Relaxed structures from a DFT study of Sn on Zn's site in ZnSe (F-43m)

They can include metastable forms, forms that only their symmetry keeps from distorting, and reference structures, such as a clean host or a free molecule. Many lattices were held, and may come from another functional. Learned potentials proposed many of the starting structures, and made any amorphous part.

A supercell with the defect (108 Se, 1 Sn and 107 Zn atoms), relaxed in r2SCAN:
216
Lattice="0 16.9995 0 -16.9995 0 0 0 0 16.9995" pbc="T T T"
Zn -11.331 -0.001 0.001
Zn -8.5 2.834 0
Zn -14.099 2.901 0.006
Zn -2.914 2.911 0.006
Zn -5.7 5.701 0.006
Zn 0 5.669 0
Zn -14.166 8.499 0
Zn -8.496 8.503 0.001
Zn -2.833 8.5 -0.001
Zn -11.298 11.3 0.006
Zn -14.091 14.087 0.004
Zn -8.5 14.167 -0.001
Se -9.917 1.418 1.417
Se -4.256 1.422 1.419
Se -12.696 4.304 1.427
Se -7.088 4.254 1.419
Se -1.421 4.253 1.42
Se -15.582 7.083 1.417
Se -9.901 7.099 1.425
Se -4.253 7.089 1.42
Se -12.745 9.911 1.419
Se -7.091 9.909 1.424
Se -1.416 9.917 1.416
Se -15.578 12.745 1.419
Se -9.91 12.747 1.42
Se -4.289 12.711 1.423
Se -12.747 15.579 1.42
Se -7.083 15.584 1.416
Se -1.582 15.419 1.581
Se -15.366 1.634 1.655
Zn -8.5 0.001 2.833
Zn -11.322 2.843 2.842
Zn -5.674 2.839 2.839
Zn -14.157 5.678 2.842
Zn -8.498 5.671 2.839
Zn -2.839 5.673 2.838
Zn -11.328 8.502 2.839
Zn -5.668 8.501 2.838
Zn 0.001 8.5 2.833
Zn -14.16 11.326 2.839
Zn -8.498 11.332 2.838
Zn -2.838 11.327 2.838
Zn -11.326 14.161 2.839
Zn -5.673 14.162 2.838
Zn -2.89 0.005 2.889
Zn -0.006 2.911 2.913
Zn -16.996 14.111 2.889
Zn -14.089 16.995 2.912
Se -12.691 1.429 4.306
Se -7.088 1.42 4.253
Se -1.42 1.422 4.255
Se -15.571 4.308 4.307
Se -9.909 4.259 4.257
Se -4.251 4.252 4.251
Se -12.741 7.091 4.257
Se -7.081 7.086 4.253
Se -1.42 7.089 4.253
Se -15.58 9.912 4.253
Se -9.914 9.918 4.253
Se -4.253 9.915 4.254
Se -12.748 12.749 4.251
Se -7.085 12.746 4.254
Se -1.423 12.71 4.289
Se -15.578 15.58 4.255
Se -9.91 15.58 4.253
Se -4.289 15.577 4.289
Zn -16.998 0.002 5.671
Zn -5.69 0.005 5.69
Zn -14.157 2.843 5.677
Zn -8.498 2.84 5.67
Zn -2.839 2.839 5.674
Zn -11.33 5.67 5.669
Zn -5.665 5.669 5.665
Zn -0.006 5.701 5.7
Zn -14.16 8.502 5.67
Zn -8.498 8.501 5.67
Zn -2.838 8.501 5.668
Zn -16.995 11.31 5.69
Zn -11.331 11.334 5.665
Zn -5.666 11.333 5.667
Zn -14.16 14.16 5.674
Zn -8.498 14.161 5.668
Zn -2.838 14.162 5.673
Zn -11.299 16.994 5.7
Se -15.581 1.419 7.083
Se -9.901 1.427 7.098
Se -4.253 1.42 7.088
Se -12.741 4.258 7.09
Se -7.082 4.256 7.082
Se -1.419 4.255 7.088
Se -15.573 7.098 7.098
Se -9.913 7.087 7.084
Se -4.253 7.086 7.081
Se -12.743 9.918 7.082
Se -7.083 9.917 7.083
Se -1.424 9.909 7.091
Se -15.58 12.747 7.088
Se -9.914 12.747 7.081
Se -4.253 12.746 7.085
Se -12.745 15.58 7.088
Se -7.091 15.576 7.091
Se -1.416 15.584 7.083
Zn -14.166 0 8.5
Zn -8.496 0 8.496
Zn -2.833 0.001 8.5
Zn -11.33 2.839 8.502
Zn -5.67 2.84 8.498
Zn 0 2.834 8.5
Zn -14.16 5.669 8.502
Zn -8.5 5.671 8.5
Zn -2.839 5.671 8.498
Zn -11.329 8.5 8.5
Zn -5.67 8.501 8.498
Zn 0 8.503 8.496
Zn -14.16 11.329 8.498
Zn -8.498 11.33 8.498
Zn -2.838 11.332 8.498
Zn -11.328 14.16 8.498
Zn -5.668 14.161 8.498
Zn 0.001 14.167 8.5
Se -12.747 1.42 9.913
Se -7.098 1.427 9.901
Se -1.417 1.418 9.917
Se -15.579 4.252 9.913
Se -9.917 4.255 9.917
Se -4.257 4.259 9.909
Se -12.745 7.083 9.917
Se -7.084 7.087 9.913
Se -1.425 7.099 9.901
Se -15.573 9.901 9.901
Se -9.913 9.915 9.913
Se -4.253 9.918 9.914
Se -12.741 12.742 9.909
Se -7.081 12.747 9.914
Se -1.419 12.747 9.91
Se -15.582 15.583 9.917
Se -9.901 15.575 9.9
Se -4.253 15.58 9.91
Zn -11.301 0.006 11.301
Zn -0.001 -0.001 11.33
Zn -14.165 2.835 11.333
Zn -8.502 2.839 11.33
Zn -2.842 2.842 11.322
Zn -16.994 5.699 11.301
Zn -11.335 5.665 11.335
Zn -5.669 5.67 11.33
Zn -14.16 8.497 11.33
Zn -8.5 8.5 11.329
Zn -2.839 8.502 11.328
Zn -11.33 11.33 11.33
Zn -5.665 11.334 11.331
Zn -0.006 11.299 11.298
Zn -14.157 14.158 11.322
Zn -8.498 14.16 11.328
Zn -2.838 14.161 11.326
Zn -5.7 16.994 11.299
Se -9.913 1.42 12.747
Se -4.306 1.428 12.692
Se -7.09 4.258 12.741
Se -1.427 4.304 12.696
Se -15.579 7.086 12.747
Se -9.917 7.083 12.744
Se -4.257 7.091 12.741
Se -12.741 9.91 12.741
Se -7.082 9.917 12.743
Se -1.419 9.911 12.745
Se -15.571 12.692 12.691
Se -9.909 12.742 12.741
Se -4.251 12.749 12.748
Se -12.695 15.572 12.695
Se -7.088 15.58 12.745
Se -1.421 15.579 12.747
Se -15.583 1.417 12.753
Se -12.75 4.249 12.75
Zn -0.007 2.9 14.1
Zn -0.006 14.085 14.089
Zn -14.1 16.992 14.099
Zn -2.912 16.995 14.091
Zn -8.5 0 14.166
Zn -11.334 2.834 14.165
Zn -5.677 2.843 14.157
Zn -14.165 5.667 14.165
Zn -8.502 5.669 14.16
Zn -2.842 5.678 14.157
Zn -11.33 8.497 14.16
Zn -5.67 8.502 14.16
Zn 0 8.499 14.166
Zn -14.157 11.323 14.157
Zn -8.498 11.329 14.16
Zn -2.839 11.326 14.16
Zn -11.322 14.157 14.157
Zn -5.674 14.161 14.16
Se -1.653 1.632 15.369
Se -15.367 15.345 15.366
Se -12.753 1.416 15.583
Se -7.083 1.419 15.581
Se -15.583 4.247 15.582
Se -9.913 4.252 15.579
Se -4.307 4.309 15.571
Se -12.747 7.087 15.579
Se -7.098 7.098 15.573
Se -1.417 7.083 15.582
Se -15.581 9.916 15.581
Se -9.901 9.902 15.573
Se -4.253 9.912 15.58
Se -12.692 12.693 15.571
Se -7.088 12.747 15.58
Se -1.419 12.744 15.578
Se -9.917 15.583 15.582
Se -4.255 15.58 15.578
Sn -16.956 0.041 16.96
Zn -5.671 0.002 16.997
Zn -11.301 5.698 16.994
Zn -16.998 11.329 16.998
Zn -5.689 11.31 16.995
Zn -2.889 14.11 16.995
